DFT results

Crystal, Symmetry, System, Theory, Remark, ΔEf [eV]
NiAs-type MnTe, -, "neutral interstitial tellurium (Te_i), Mn-rich case, periodic cell with 36 atoms", PBEsol, doubtful: it includes the strain energy of another functional's geometry, 2.63
CsNiCl3, "P63/mmc, No. 194", "neutral interstitial cesium (Cs_i), 30-atom supercell, referenced to the pure elements", PET-OMat-S (machine-learned potential), -, -0.19